Computed values

Calculations on a (110) slab of copper tin antimonide (CuSn2Sb3) (Cc) with the study of adsorption in HSE06 (starting from r2SCAN's structures) yield an adsorption energy E_ads of N at the HSE06 level of 1.31 eV.